DFT results

Q: What does DFT-r2SCAN give for rhombohedral Al9Ga6Li4Zr in No. 166?
A: The formation energy is -0.2 eV per atom.

Task: estimate the DFT-r2SCAN result for hexagonal B10Sc2Ti3 in No. 191.
Answer: formation energy -1.0 eV per atom

Q: What does DFT-HSE06 give for monoclinic HfO9Ta2Zr in No. 6?
A: The formation energy is -3.2 eV per atom.

Q: What does DFT-r2SCAN give for orthorhombic BMn2Re in No. 63?
A: The formation energy is -0.2 eV per atom.